When PdPt3Ge4 [Pm] is calculated with r2SCAN+rVV10 (remark: doubtful: it includes the strain energy of another functional's geometry), the mixing enthalpy with respect to Pnma PtGe and Pnma PdGe is -10.00 meV per atom.